ordered In0.75Al0.25Sb in P-43m, cubic; r2SCAN+rVV10 and r2SCAN; mean LO phonon frequency ωLO 23 meV
Sc2MgS4 in Fd-3m, cubic; r2SCAN; mean LO phonon frequency ωLO 47 meV
β-CdP2 in P43212; r2SCAN; mean LO phonon frequency ωLO 25 meV
SnKAs in P63mc, hexagonal; r2SCAN+rVV10 and r2SCAN; mean LO phonon frequency ωLO 21 meV
AlCaPO in Pmc21, orthorhombic; r2SCAN; mean LO phonon frequency ωLO 57 meV
Sr2ScAlSe5 in Cmc21; r2SCAN+rVV10 and r2SCAN; mean LO phonon frequency ωLO 25 meV
ZnLa2O4 in Pnma, orthorhombic; r2SCAN; mean LO phonon frequency ωLO 58 meV
PtNa2F6 in P321, trigonal; r2SCAN; mean LO phonon frequency ωLO 33 meV
PtSi3As2 in P1, triclinic; r2SCAN; mean LO phonon frequency ωLO 37 meV
Sr2Zr3O8 in C2/m; r2SCAN; mean LO phonon frequency ωLO 70 meV
TlKO in C2/m, monoclinic; r2SCAN; mean LO phonon frequency ωLO 40 meV
InMg2SbN4 in Pmn21, orthorhombic; r2SCAN; mean LO phonon frequency ωLO 78 meV
Al5O3N3 in Pmm2, orthorhombic; r2SCAN; mean LO phonon frequency ωLO 95 meV
ZrPbO4 in I41md, tetragonal; r2SCAN; mean LO phonon frequency ωLO 67 meV
CuYOSe in P4/nmm, tetragonal; r2SCAN; mean LO phonon frequency ωLO 36 meV
CuDy2RbSe4 in Cmcm, orthorhombic; r2SCAN+rVV10 and r2SCAN; mean LO phonon frequency ωLO 22 meV
TiPb3O5 in P21, monoclinic; r2SCAN; mean LO phonon frequency ωLO 44 meV
Zn3BeS4 in P-43m; r2SCAN; mean LO phonon frequency ωLO 48 meV
BaB2Se4 in Cc; r2SCAN+rVV10 and r2SCAN; mean LO phonon frequency ωLO 16 meV
ZnCaSi2N4 in I-4, tetragonal; r2SCAN; mean LO phonon frequency ωLO 74 meV
NdOF in Pnma, orthorhombic; r2SCAN; mean LO phonon frequency ωLO 55 meV
SrZrWO6 in P-31c; r2SCAN; mean LO phonon frequency ωLO 68 meV
GaIr2Ta2Sb in I-42d, tetragonal; r2SCAN; mean LO phonon frequency ωLO 28 meV
Sc2Se3 in P-31c; r2SCAN; mean LO phonon frequency ωLO 36 meV
ordered Ba0.5Ca0.5Te in R-3m, rhombohedral; r2SCAN+rVV10 and r2SCAN; mean LO phonon frequency ωLO 22 meV
Ni4TiZr2Sb4 in I-42m, tetragonal; r2SCAN; mean LO phonon frequency ωLO 32 meV
TiInAg3Se4 in P-43m, cubic; r2SCAN+rVV10 and r2SCAN; mean LO phonon frequency ωLO 16 meV
ordered Sc0.5Al0.5N in Pmc21, orthorhombic; r2SCAN; mean LO phonon frequency ωLO 93 meV
Ag2In2GeS6 in Cc; r2SCAN; mean LO phonon frequency ωLO 24 meV
SbSBr in Pnma; r2SCAN+rVV10 and r2SCAN; mean LO phonon frequency ωLO 18 meV
Be4Te3Se in P-4m2; r2SCAN; mean LO phonon frequency ωLO 61 meV
Ca2SrN2 in P-3m1, trigonal; r2SCAN; mean LO phonon frequency ωLO 47 meV